DFT results

Calculations on Ni6AuZnN2 (Fm-3m) with r2SCAN yield a reflectance (450 nm) of 37 %, a reflectance (550 nm) of 37 %, a reflectance (633 nm) of 36 % and a reflectance (650 nm) of 39 %.